Calculated properties

[DD-PBE0 on HSE06 geometries] 4H-SiC, P atom occupying a C lattice site neighboring a C monovacancy, 4H polytype, charge +2, spin 1/2, on the quasi-cubic site of C and the quasi-cubic site of C, about C1 symmetry, nucleus: Si with 3 C at 1.83 to 1.87 Å, with the most spin: ∫(ρ↑ − ρ↓) dV over the atom's Voronoi cell = 0.196 electrons
[r2SCAN on HSE06 geometries] monoclinic HfO2 (space group P21/c), La on Hf's site next to interstitial H, charge -1, spin 1/2, about C1 symmetry, nucleus: Hf with 7 O at 2.04 to 2.24 Å, 5.64 Å from the atom with the most spin (remark: this charge is never the stable one): ∫(ρ↑ − ρ↓) dV over the atom's Voronoi cell = 0.010 electrons
[DFT-HSE06] zinc-blende GaP (space group F-43m, No. 216), Ga monovacancy, charge -1, spin 1, about C3v symmetry, nucleus: Ga with 4 P at 2.34 to 2.37 Å, 2.34 Å from the atom with the most spin, mean of 3 alike: ∫(ρ↑ − ρ↓) dV over the atom's Voronoi cell = 0.006 electrons, atomic s spin population ρ_s (PAW sphere) = -0.003 electrons, local p-channel spin population (PAW-sphere projection) = -0.002 electrons, integrated d spin density inside the atomic PAW sphere = 0.008 electrons
[DFT-HSE06] sinoite (Si2N2O), F atom occupying an O lattice site neighboring a N monovacancy, charge +1, spin 1/2, about C1 symmetry, nucleus: Si with 1 O at 1.60 Å and 2 N at 1.70 to 1.73 Å, 3.2 Å from the atom with the most spin (remark: this charge is never the stable one): ∫(ρ↑ − ρ↓) dV over the atom's Voronoi cell = 0.238 electrons, atomic s spin population ρ_s (PAW sphere) = 0.039 electrons, local p-channel spin population (PAW-sphere projection) = 0.080 electrons, integrated d spin density inside the atomic PAW sphere = 0.016 electrons
[r2SCAN on HSE06 geometries] c-Si, substitutional Zn atom neighboring a substitutional Zn atom, charge -1, spin 1/2, about C2h symmetry, nucleus: Si with 4 Si at 2.36 Å, 3.84 Å from the atom with the most spin, mean of 4 alike (remark: probably depends on the cell's size): ∫(ρ↑ − ρ↓) dV over the atom's Voronoi cell = 0.011 electrons
[DFT-HSE06] zinc-blende SiGe (space group F-43m, No. 216), Ge monovacancy, an ordered alloy, charge -3, spin 1/2, about C2v symmetry, nucleus: Ge with 4 Si at 2.40 to 2.47 Å, 2.47 Å from the atom with the most spin, mean of 4 alike (remark: a lower, rearranged state exists; the state is in doubt): ∫(ρ↑ − ρ↓) dV over the atom's Voronoi cell = 0.013 electrons, local p-channel spin population (PAW-sphere projection) = 0.002 electrons, integrated d spin density inside the atomic PAW sphere = 0.002 electrons
[r2SCAN on HSE06 geometries] beta-Si3N4, antisite N on the Si sublattice, charge +2, spin 1/2, about Cs symmetry, nucleus: Si with 4 N at 1.72 to 1.73 Å, 1.72 Å from the atom with the most spin, the lower in isotropic coupling's size of 2 such: ∫(ρ↑ − ρ↓) dV over the atom's Voronoi cell = 0.008 electrons
[DFT-HSE06] alpha-quartz SiO2 (space group P3221, No. 154), Os atom occupying a Si lattice site, charge +1, spin 1/2, about C2 symmetry, nucleus: Si with 4 O at 1.59 to 1.67 Å, 3.15 Å from the atom with the most spin, mean of 2 alike: ∫(ρ↑ − ρ↓) dV over the atom's Voronoi cell = 0.005 electrons, atomic s spin population ρ_s (PAW sphere) = 0.001 electrons, local p-channel spin population (PAW-sphere projection) = 0.003 electrons, integrated d spin density inside the atomic PAW sphere = 0.002 electrons
[DD-PBE0 on HSE06 geometries] hexagonal La2O3 (space group P-3m1), vacancy of O next to a vacancy of O, charge -2, spin 1, on the O site with 6 La at a mean 2.73 Å and the O site with 4 La at a mean 2.39 Å, about Cs symmetry, nucleus: La with 6 O at 2.34 to 2.73 Å, 6.73 Å from the atom with the most spin, mean of 2 alike: ∫(ρ↑ − ρ↓) dV over the atom's Voronoi cell = 0.010 electrons
[DD-PBE0 on HSE06 geometries] rutile SnO2 (space group P42/mnm, No. 136), O monovacancy, charge +1, spin 1/2, about C2v symmetry, nucleus: Sn with 6 O at 2.05 to 2.08 Å, 3.78 Å from the atom with the most spin, mean of 2 alike: ∫(ρ↑ − ρ↓) dV over the atom's Voronoi cell = 0.002 electrons
[DD-PBE0 on HSE06 geometries] monoclinic ZrO2 (space group P21/c, No. 14), Cl atom occupying an O lattice site neighboring an O monovacancy, charge -2, spin 1/2, on the O site with 4 Zr at a mean 2.21 Å and the O site with 3 Zr at a mean 2.09 Å, about C1 symmetry, nucleus: Zr with 6 O at 2.08 to 2.28 Å, 3.28 Å from the atom with the most spin: ∫(ρ↑ − ρ↓) dV over the atom's Voronoi cell = 0.089 electrons